Computed values

At the r²SCAN + T-matrix level, bromine at a substitutional site in cubic diamond (C) (q = +1) (remark: not checked against measurements) shows a lowest phonon scattering resonance frequency (sharp or broad) from phase-shift analysis of 7.6 THz.
At the HSE06 (partly with r²SCAN force constants) + T-matrix level, interstitial Fe in beta-Si3N4 (P63/m) (charge +1, 3 unpaired electrons) (remark: not checked against measurements; the defect's scattering is probably a little low; a charged defect's resonance can depend on the cell's size; leaves out scattering by the defect's spin or reorientation; this method makes the pure crystal's conductivity far too high) shows a lowest phonon scattering resonance frequency (sharp or broad) from phase-shift analysis of 3.8 THz.
At the r²SCAN + T-matrix level, an erbium atom occupying a silicon lattice site in 4H-SiC (4H, site Si_k, q = +1, 2S = 2) (remark: not checked against measurements; the defect's scattering is probably a little low; a charged defect's resonance can depend on the cell's size; leaves out scattering by the defect's spin or reorientation; rough, as its electronic state depends on the k-points; sensitive to a small gap between the defect's levels) shows a lowest phonon scattering resonance frequency (sharp or broad) from phase-shift analysis of 2.6 THz.
At the PBEsol (partly with r²SCAN force constants) + T-matrix level, a carbon atom occupying an oxygen lattice site in bixbyite In2O3 (Ia-3) (charge state +4, C relaxed off-center, resembling an interstitial–vacancy pair) (remark: not checked against measurements; the defect's scattering is probably a little low; a charged defect's resonance can depend on the cell's size; the change in the bonds probably reaches beyond the atoms calculated; rough, as an atom is too loosely held to be harmonic) shows a lowest phonon scattering resonance frequency (sharp or broad) from phase-shift analysis of 2.1 THz.
At the HSE06 (partly with r²SCAN force constants) + T-matrix level, an interstitial carbon atom in c-BN (-1 charge state with 1 unpaired e⁻) (remark: not checked against measurements; the defect's scattering is probably a little low; a charged defect's resonance can depend on the cell's size; leaves out scattering by the defect's spin or reorientation; from a small supercell, whose images affect the defect strongly) shows a lowest phonon scattering resonance frequency (sharp or broad) from phase-shift analysis of 8.2 THz.
According to HSE06 (partly with r²SCAN force constants) + T-matrix, a titanium atom occupying a magnesium lattice site in MgO (Fm-3m) (q = +2) (remark: not checked against measurements; the defect's scattering is probably a little low; a charged defect's resonance can depend on the cell's size) has a lowest phonon scattering resonance frequency (sharp or broad) from phase-shift analysis of 11 THz.
At the PBEsol (partly with r²SCAN force constants) + T-matrix level, a silver atom occupying a gallium lattice site in cubic GaAs (q = -2) (remark: not checked against measurements; the defect's scattering is probably a little low; a charged defect's resonance can depend on the cell's size) shows a lowest phonon scattering resonance frequency (sharp or broad) from phase-shift analysis of 1.5 THz.
At the PBEsol (partly with r²SCAN force constants) + T-matrix level, O on As's site in zinc-blende AlAs (F-43m) (charge -1, O relaxed off the site) (remark: not checked against measurements; the defect's scattering is probably a little low; a charged defect's resonance can depend on the cell's size) shows a lowest phonon scattering resonance frequency (sharp or broad) from phase-shift analysis of 4.1 THz.
According to HSE06 (partly with r²SCAN force constants) + T-matrix, antimony at a substitutional site in diamond cubic Si (Fd-3m) (q = +1) (remark: not checked against measurements) has a lowest phonon scattering resonance frequency (sharp or broad) from phase-shift analysis of 2.9 THz.
According to PBEsol (partly with r²SCAN force constants) + T-matrix, a selenium atom occupying a nitrogen lattice site in wurtzite AlN (q = -1) (remark: not checked against measurements; the defect's scattering is probably a little low; a charged defect's resonance can depend on the cell's size) has a lowest phonon scattering resonance frequency (sharp or broad) from phase-shift analysis of 4.0 THz.
At the HSE06 (partly with r²SCAN force constants) + T-matrix level, an interstitial carbon atom in c-BP (+1 charge state with 1 unpaired e⁻) (remark: not checked against measurements; leaves out scattering by the defect's spin or reorientation; from a small supercell, whose images affect the defect strongly) shows a lowest phonon scattering resonance frequency (sharp or broad) from phase-shift analysis of 5.8 THz.
According to HSE06 (partly with r²SCAN force constants) + T-matrix, a calcium atom occupying a zinc lattice site in ZnInGaO4 (R3m) (ordered structure, neutral charge state) (remark: not checked against measurements; the real, disordered material conducts heat much less well) has a lowest phonon scattering resonance frequency (sharp or broad) from phase-shift analysis of 4.9 THz.